First-principles data

We ran HSE06 on tetragonal TiSnO₄ (I4₁md) and found that its mean electron effective mass is 0.96 m_e.
When the orthorhombic FrCuO₂ (100) surface (Cmcm) (d_slab = 8.2 Å) is calculated with HSE06, the ionization energy is 4.8 eV.
We ran HSE06 on the orthorhombic MgZr₃Pt₂PdIn₂ (010) surface (Amm2) (d_slab = 19.6 Å) and found that its calculated band gap is 0.0 eV.
We ran r2SCAN on a neutral Br vacancy in AcOBr (P4/nmm) (24-atom cell, from the pure elements) and found that its formation energy is 4.4 eV.
When tetragonal MgNi₂Al (P4/mmm) is calculated with r2SCAN, the volume is 13 Å³/atom.
When the neutral Sc vacancy (3-fold site) in hexagonal Sc₃GeN₂ (P6₃/mmc) (36-atom host supercell) is calculated with PBEsol, the density of states within about 0.4 eV of the Fermi level is 0.221 states/eV per atom.
We ran vdW-DF-C09 on the orthorhombic MnAlGe (100) surface (Pnma) (d_slab = 9.3 Å) and found that its net magnetic moment is 0.7 μB/atom.
When the trigonal HfZr₂Co₃ (101̄0) surface (P3̄m1) (d_slab = 11.5 Å) is calculated with HSE06 (remark: doubtful: it includes the strain energy of another functional's geometry), the surface energy is 2.5 J/m2.
We ran r2SCAN on Pd on the Ni site (3-fold site) in monoclinic Ti₄NbNi₃Ge₄ (Pm) (1 out of 6) and found that its substitution energy is -0.2 eV.
We ran r2SCAN on the (100) surface of In4SbSe3 (I4/mmm) (11.8 Å film) and found that its work function is 4.3 eV.
We ran r2SCAN on monoclinic Sn₂SiSeS₃ (Cm) and found that its volume is 28 Å³/atom.
We ran PBEsol0 on tetragonal Rb₂K₂Mg₄BiSb₃ (I4mm) (remark: doubtful: it includes the strain energy of another functional's geometry) and found that its energy of mixing from RbKMg2Bi2 and RbKMg2Sb2 in the P4mm structure is 0.517 meV/atom.
When HfTa2Nb2C5 (C2/m) is calculated with HSE06, the density of states within about 0.2 eV of the Fermi level is 0.257 states/eV per atom.
We ran r²SCAN+SOC on the monoclinic La₂Ru₂Ga₂C (010) surface (C2/m) (d_slab = 10.6 Å) (remark: doubtful: it includes the strain energy of another functional's geometry) and found that its surface energy is 1.7 J/m2.
We ran HSE06 on a neutral Zn vacancy (site 2 of 2) in MgBeZn2Te4 (P3m1) (32-atom cell, from the pure elements) (remark: doubtful: it includes the strain energy of another functional's geometry) and found that its formation energy is 3.2 eV.
When Zn on the vanadium site in A15 V₃Pd (16.7% Zn-doped) is calculated with WC, the density of states within about 0.4 eV of the Fermi level is 1.092 states/eV per atom.
We ran SevenNet-0+D3(BJ) (machine-learned potential) on a neutral Pt vacancy in SnPtSe4 (P-3m1) (48-atom cell, from the pure elements) and found that its formation energy is 2.2 eV.
We ran r²SCAN+D3(BJ)-ATM on the neutral O vacancy in tetragonal Rb₅NaO₂Te (P4/mmm) (relative to the pure elements, supercell of 36 atoms) and found that its formation energy is 3.1 eV.
When tetragonal Cd₄HgSeTe₄ (I4̄) is calculated with PBEsol, the bulk modulus is 44 GPa.
We ran HSE06 on the monoclinic CaIn₃Bi₂ (110) surface (C2/c) (d_slab = 11.2 Å) and found that its calculated band gap is 0.0 eV.
We ran r2SCAN on the (11-20) surface of Au3AgZn4 (R-3m) (11.0 Å film) and found that its surface energy is 0.9 J/m2.
We ran r2SCAN on a neutral Ge-on-Sc antisite (next to 6 Ga and 1 Ge) in orthorhombic Sc₄Ga₃Ge (Pmm2) (32-atom host supercell) and found that its density of states within about 0.4 eV of the Fermi level is 0.630 states/eV per atom.
We ran PBEsol on a neutral Mn vacancy in TiMnGaC (P-6m2) (32-atom cell) and found that its density of states within about 0.4 eV of the Fermi level is 0.585 states/eV per atom, its spin polarisation near the Fermi level is -11.33 %, its net spin moment of the cell is 6.279 μB and its largest spin moment on one atom is 0.977 μB.
We ran HSE06 on the neutral Ga vacancy (site 2 of 5) in trigonal InGa₅As₄Sb₂ (P3m1) (36-atom host supercell) and found that its calculated gap between filled and empty levels is 0.000 eV.